Simulation summary

YAgTe2 (P-42_1m), (1 0 0)-oriented surface, 10.4 Å thick film by PBEsol → calculated E_g (direct) 0.535 eV